Calculated properties

1. Mg5Rh2Pt [Pbam], nickel atom occupying a platinum lattice site, 1/4 substitution: r2SCAN+rVV10 ΔE_sub 1.8 eV